We ran HSE06 with PBE spin-orbit shift and PBE potential alignment on the anion-first CdS-on-GaAs heterojunction at a strain of +2.5% (remark: positive if it keeps its carrier in the second material) and found that its VBO is 1.08 eV and its CBO is 0.158 eV.